Ga3Al5N4P4 (space group #6), neutral V_P defect (site 1 of 4), 32-atom cell, μ_i = μ_i(pure element) / r2SCAN+D3(BJ) (remark: doubtful: it includes the strain energy of another functional's geometry) / formation energy 3.2 eV
La2Pd2In (space group #127), (100) facet, film 11.7 angstroms in thickness / MACE-MPA-0 (machine-learned potential) / surface energy 1.0 J/m2
Mn2Fe2Co (space group #166) / PBEsol / formation energy 0.0 eV/atom
V2CuGa (space group #11) / vdW-DF2 / formation energy 0.0 eV/atom